At the r²SCAN+rVV10 shifted to the HSE06 gap level, LiHgI in Cmcm shows an a-axis refractive index at 589 nm of 2.02, an index of refraction along b at a wavelength of 589 nm of 2.30 and a refractive index n$_c$ at 589 nm of 2.67.